Computed values

| crystal | system | theory | remark | result |
|---|---|---|---|---|
| β-phase Si3N4 (0001) surface with areal densities of 6.0 NH2/nm² and 6.0 NH/nm² | band of the symmetric N-H stretch of NH2 bonded to Si (2 modes per cell) at the reacting site after the step N-H* + Hf(NMe2)4 → N-Hf(NMe2)3* + HNMe2, A_cell = 1.5 nm² | rev-vdW-DF2 | the product may have lower forms | average length of the stretching bonds 1.022 Å |
| alpha-cristobalite SiO2 (101) surface carrying 4.9 × 10¹⁴ single silanols/cm² | band of the antisymmetric Si-O stretch of O bonded to two Si (one mode per cell) at the reacting site after the step O-H* + SiMe3Cl → O-SiMe2Cl* + CH4, A_cell = 1.6 nm² | r2SCAN+rVV10 | the product may have lower forms | average length of the stretching bonds 1.621 Å; k_∥ (Cartesian, interatomic, along the bond) 26.1 eV/Å² |
| 2×1 Si(001) surface (clean except at the reaction site) | band of the Si-H stretch of SiH bonded to three Si (one mode per cell) at the reacting site before the step H* + H* → H2(g) (at neighbouring atoms of two dimers in one row (Si-H and Ge-H)), A_cell = 2.4 nm² | rev-vdW-DF2 | - | average length of the stretching bonds 1.505 Å |